First-principles data

[r2SCAN] cubic Al7O16Sr6 (I-43d), (1 1 0) slab, terminated by a half-occupied layer of Al2O4, with Al, O, SrO2, AlO, Sr, 2 O, Sr2Al, 2 O, Sr, AlO, SrO2, O, Al and Al2O4 beneath: outward relaxation of surface Al atoms relative to the slab center = -0.57 Å
[r2SCAN] monoclinic La4Ni2Zn3 (P2/m), (1 0 0) slab, Zn-terminated, with La beneath and, on the other side, La-terminated, with Zn beneath: avg. surface energy γ_s = 0.86 J m⁻², directionally averaged mean tensile surface stress f = 0.5 N/m
[r2SCAN with HSE06 band edges] grossular (Al2Ca3O12Si3), substitutional nitrogen impurity at the oxygen site (N_O): number of unpaired electrons (q = +2) = 1, number of unpaired electrons (q = +1) = 2, number of unpaired electrons (q = 0) = 1, number of unpaired electrons (q = -1) = 0.00
[r2SCAN] CaGeN2 (I-42d), (101) surface, ending in half a plane of N over Ca, from the bulk band edges: ionization energy = 3.51 eV
[HSE06] tetragonal AgCuGeHgS4 (I-4), substitutional thulium impurity at the mercury site (Tm_Hg) (remark: 4f levels left out): E(+1/0) - E_VBM = 1.04 eV, E_CBM - E(+1/0) = 0.00 eV
[r2SCAN] rhombohedral O6TeTl6 (R-3), (10-11) slab, Tl-terminated, with TlO beneath, from the bulk band edges: ionization energy = 4.87 eV
[r2SCAN] tetragonal Al4Nb2Sc (I4/mmm), (1 1 0) slab, ScAl2-terminated, with Al beneath: E_vac − E_F = 4.42 eV
[r2SCAN+rVV10] monoclinic GeSc4Te4 (C2/m), (1 0 1) slab, terminated by ScTe2 (out of GeSc4Te4), with Sc3GeTe2 (out of GeSc4Te4) and GeSc4Te4 beneath: directionally averaged tensile surface stress = 0.0 N/m